compound	symmetry	system	method	remark	E_form [eV]
Y4PtGa3	P1, #1	Va_Ga^{×} (site 1 of 3), 32-atom supercell, referenced to the pure elements	r2SCAN+SOC	doubtful: it includes the strain energy of another functional's geometry	2.33